{"compound": "amorphous Ga-Zn-O with Ga:Zn = 1:5", "system": "Zn atom (with a share of the trapped electrons; neighbours O at 1.95, 1.99 and 2.04 Å; nearest metal Zn at 2.41 Å; 1.83 Å from the defect) at an O vacancy holding one H (charge -1; as H on metal; the missing O was bonded to 4 Zn; nearest metals Zn at 1.6 Å, Zn at 1.8 Å, Zn at 1.8 Å, Zn at 2.5 Å and Zn at 3.4 Å)", "method": "LAK ΔSCF on r2SCAN geometries", "remark": "not checked against measurements; a learned potential made the glass; metals trap two of the electrons, and in HSE06 such forms are almost never as stable as charge +1; without the cell's charged background, about 0.2 eV higher per unit of positive charge", "core-level Zn 2p binding-energy shift (relative to its element's mean in the defect-free film) [eV]": -0.24}
{"compound": "cubic ScAl", "space_group": "Pm-3m", "system": "Na diffusion by exchange with a vacancy, on Sc's site, paired with a vacancy of Sc", "method": "optB86b-vdW on r2SCAN geometries", "remark": "the same calculation in r2SCAN missed its lab check; the whole cell distorts, so it may depend on the cell's size; an upper bound", "activation energy of diffusion at a fixed vacancy concentration [eV]": 1.63}
{"compound": "amorphous In-Zn-O with In:Zn = 1:2", "system": "Zn atom (bonded to 5 O; to 4 O without the defect; 2.70 Å from the defect) at an O vacancy (charge +2; the missing O was bonded to 2 In and 2 Zn; nearest metals Zn at 2.2 Å, Zn at 2.7 Å, In at 2.8 Å, In at 3.0 Å and Zn at 3.1 Å)", "method": "HSE06 on r2SCAN geometries", "remark": "such values missed their lab check; a learned potential made the glass; the sign means little, as η is near 1", "quadrupole coupling C_Q of ⁶⁷Zn [MHz]": -22.9}
{"compound": "cyclo[C(CH2CH3)(SiI2)CHCHCHCH]* + * → cyclo[C(CH2CH3)(SiI)CHCHCHCH]* + I* on CoSi2(110) (Co/Si-terminated)", "method": "rev-vdW-DF2", "remark": "not checked against measurements", "reaction energy (each species adsorbed separately) [eV]": -0.26}
{"compound": "a single Zn adatom on Pd(100)", "method": "RPBE", "remark": "the same calculation in r2SCAN+rVV10 missed its lab check on barriers; the slab's magnetism may be an artefact", "hopping diffusion barrier in the easiest direction [eV]": 0.611, "barrier for exchange with a surface atom [eV]": 0.762}
{"compound": "amorphous In-Ga-Zn oxide (In:Ga:Zn = 10:1:1)", "system": "O atom (bonded to 3 In and 1 Zn; 3.64 Å from the defect) at an O vacancy (charge +2; the missing O was bonded to 3 In; nearest metals In at 1.8 Å, In at 2.4 Å, In at 2.5 Å, In at 3.2 Å and In at 3.3 Å)", "method": "HSE06 on r2SCAN geometries", "remark": "such values missed their lab check; a learned potential made the glass", "quadrupole coupling C_Q of ¹⁷O [MHz]": 3.49}
{"compound": "hexagonal Ti5Si3", "space_group": "P63/mcm", "system": "Ca diffusion by exchange with a vacancy, on Ti's site, paired with a vacancy of Ti", "method": "optB86b-vdW on r2SCAN geometries", "remark": "not checked against measurements", "solute-vacancy binding energy (positive if they attract) [eV]": 0.11}
{"compound": "gaseous NbF4(OiPr)⁺", "system": "doublet, cation of: tetrafluoro(isopropoxo)niobium", "method": "ωB97X-D3(BJ)", "remark": "the ion is at best metastable", "zero-point energy [eV]": 2.878}